DFT results

DD-r2SCAN gives the Al–vacancy complex (Al(Zn)–V(O)) in InGaZnO4 in #10 (ordered cation arrangement, at the O site with 2 Ga and 2 Zn nearest neighbours, mean distance 2.03 Å, net magnetization 1 μB in charge state +2 and 0 μB in charge state +1, metastable structure in charge state +2) (remark: one charge is never the lowest (negative U); the pair isn't bound at some charges) a ΔQ (+2/+1) of 5.11 amu^½ Å and a maximum ionic displacement between the +2 and +1 charge states of 0.28 Å.